Compound & Symmetry & Case & Theory & Work function φ [eV] \\
\hline
TbCoC & P42/mmc & (110) surface & r2SCAN meta-GGA & 3.3 \\